Simulation summary

With GGA-PBEsol, we obtain for an ordered Sn$_{0.5}$Si$_{1.5}$GeC(11$\bar{2}$0) slab (P3m1, no. 156) (3.6 Å film) a surface energy σ of 0.75 J m⁻². Calculations on an Au$_{2}$BiSn(11$\bar{2}$0) slab (P$\bar{6}$m2, no. 187) (6.7 Å film) with r²SCAN yield a surface energy σ of 0.58 J m⁻². With HSE, we obtain for a FePd$_{4}$Pt$_{4}$(110) slab (I4/mmm, no. 139) (17.4 Å film) (remark: doubtful: it includes the strain energy of another functional's geometry) a surface energy σ of 1.66 J m⁻². With SevenNet-0 (machine-learned potential), we obtain for the (010) surface of SrMg5Pd2 (Immm) (12.2 Å film) a surface energy σ of 0.53 J m⁻². With DFT-LDA, we obtain for the (010) surface of Y2ScAu (Imm2) (7.6 Å film) (remark: doubtful: it includes the strain energy of another functional's geometry) a surface energy σ of 1.14 J m⁻². With r²SCAN, we obtain for a chalcopyrite zinc tin nitride(110) slab (8.4 Å film) a surface energy σ of 1.70 J m⁻². With revTPSS, we obtain for the (10-10) surface of Be3ZnCd2Se3Te3 (P31m) (6.1 Å film) (remark: doubtful: it includes the strain energy of another functional's geometry) a surface energy σ of 0.29 J m⁻². Calculations on an Au$_{2}$NiSb$_{6}$(11$\bar{2}$0) slab (P$\bar{3}$1m, no. 162) (13.6 Å film) with r²SCAN yield a surface energy σ of 0.56 J m⁻². Calculations on an ordered HfTa$_{0.5}$Nb$_{0.5}$Ge(001) slab (Immm, no. 71) (14.7 Å film) with rev-vdW-DF2 (remark: doubtful: it includes the strain energy of another functional's geometry) yield a surface energy σ of 2.05 J m⁻². Calculations on an In$_{2}$N$_{4}$ScY(010) slab (P2$_{1}$/m, no. 11) (8.3 Å film) with SOGGA (remark: doubtful: it includes the strain energy of another functional's geometry) yield a surface energy σ of 2.17 J m⁻². Calculations on a Mo$_{2}$Ta$_{5}$(101) slab (I4/mmm, no. 139) (9.6 Å film) with GGA-PBEsol yield a surface energy σ of 3.17 J m⁻². With DFT-LDA, we obtain for the (100) surface of Pb3Sn2SSe4 (I4/mmm) (4.2 Å film) (remark: doubtful: it includes the strain energy of another functional's geometry) a surface energy σ of 0.34 J m⁻².